Computed values

Compound; Symmetry; Case; Method; Surface energy [J/m^2]
Cd2SSe; Pmmn; (100) surface, 7.8 Å film; r2SCAN+D3(BJ)-ATM; 0.75